Calculations on an In atom (bonded to 6 O; 3.07 Å from the defect) at an O vacancy holding two H (charge +2; as one H on metal and a hydroxyl; the missing O was bonded to 2 In and 2 Ga; nearest metals Ga at 1.8 Å, In at 2.0 Å, Ga at 2.4 Å, In at 2.6 Å and In at 3.7 Å) in a-InGaZnO4 (cooling rate 270 K/ps) with r2SCAN (remark: such values missed their lab check, which had only other elements; a learned potential made the glass) yield a ¹¹⁵In C_Q of 240 MHz and an asymmetry parameter η of the electric field gradient tensor of 0.23.